{"formula": "Mo3Ta (110) surface", "sg": "Fm-3m, no. 225", "case": "13.4 Å slab", "xc": "r2SCAN+SOC", "theoretical electronic band gap [eV]": 0.00}
{"formula": "I6Rb2Ru (111) surface", "sg": "Fm-3m, no. 225", "case": "12.7 Å slab", "xc": "PBEsol+DMFT", "theoretical electronic band gap [eV]": 0.34}
{"formula": "AgFRaS (100) surface", "sg": "P4/nmm, no. 129", "case": "8.6 Å slab", "xc": "revTPSS", "theoretical electronic band gap [eV]": 1.62}
{"formula": "YPdAl", "sg": "Pnma", "case": "(001) surface, 3.8 Å film", "xc": "r2SCAN+D3(BJ)-ATM", "theoretical electronic band gap [eV]": 0.00}
{"formula": "FeGe2RuSr (100) surface", "sg": "I-4m2, no. 119", "case": "6.1 Å slab", "xc": "HSE06", "theoretical electronic band gap [eV]": 0.00}
{"formula": "BaPdZn2 (11-20) surface", "sg": "R3m, no. 160", "case": "8.8 Å slab", "xc": "HSE06", "theoretical electronic band gap [eV]": 0.00}
{"formula": "Al4CoIr2 (0001) surface", "sg": "R-3m, no. 166", "case": "19.9 Å slab", "xc": "r2SCAN", "theoretical electronic band gap [eV]": 0.00}
{"formula": "ordered Mg0.4Hg0.2Zn0.4Te", "sg": "Imm2, no. 44", "xc": "HISS", "theoretical electronic band gap [eV]": 2.09}